Computed values

tetragonal ThBa2S4 (I-42d) / hybrid DFT (HSE06) / calculated smallest valence-to-conduction band separation at the same k-point 2.83 eV / calculated electronic band gap Eg with SOC included 2.82 eV
tetragonal ordered Hg0.5Cd0.5Se (P-4m2), interstitial H / a hydrogen-like model (on r²SCAN+rVV10's band mass) (remark: a hydrogen-like estimate) / ionization energy of the deepest defect level, measured from the nearer band edge 0.00 eV / EC − ED 0.00 eV